| Crystal | Functional | Remark | Result |
|---|---|---|---|
| Σ7 (321) twin boundary in B20 CoSi | r²SCAN + Landauer transport | this method missed its lab check on pure metals' clean boundaries; sensitive to the cell, as the crystal has few channels; may not be converged | specific resistance 36.1 fΩ m²; average electron reflection coefficient 70.6 %; specific Landauer conductance (per unit area) 0.01953 ×10¹⁵ S/m² |
| one I atom replacing one Si atom 4.1 Å under the Si-terminated (10-12) face of NbSi2 | RPBE on rescaled rev-vdW-DF2 geometries | the same calculation in rev-vdW-DF2 missed its lab check on pure metals | substitutional formation energy E_f (μ_I from gaseous HI minus 1/2 H2, μ_Si from bulk solid Si) 3.70 eV |